Compound  System  Functional  Remark  Mean electronic dielectric constant
monoclinic HfO2, space group P21/c, with Al on 3.12% and P on 3.12% of cation sites  σ = 0, single SQS configuration, Hf30AlPO64  DFT-HSE06  not checked against measurements  4.18